Calculated properties

| Crystal | Space group | Case | measured | Method | Result |
|---|---|---|---|---|---|
| LiFeI4 | I-4 | - | - | r2SCAN+rVV10 | mass density 4.23 g/cm³; cohesive energy of the solid 2.71 eV per atom |
| IrSbTe | Pca21 | - | - | r2SCAN+rVV10 | calculated bandgap energy 0.71 eV |
| CoO(OH)·H2O | P1 | no spin | Co(OH)3 (phase not stated): density = 4.46 g/cm³ | r2SCAN+rVV10 | mass density 3.79 g/cm³; cohesive energy of the solid 4.09 eV per atom |
| Bi2PdO4 | P4/ncc | - | - | HSE06 hybrid DFT | calculated min. direct gap 2.09 eV; calculated E_g^SOC 1.40 eV |
| BaAl2Te4 | Ama2 | - | - | HSE06 hybrid DFT | calculated min. direct gap 2.61 eV |
| CdGa4Sb4Te | Imm2 | - | - | r2SCAN meta-GGA | enthalpy of formation -0.27 eV per atom |
| Mg2Mn2CrO8 | C2/m | - | - | r2SCAN+U | mass density 4.06 g/cm³; energy relative to competing phases 130 meV atom⁻¹ |
| NpF4 | Pm-3m | - | - | r2SCAN meta-GGA | V/N 16.9 Å3/atom |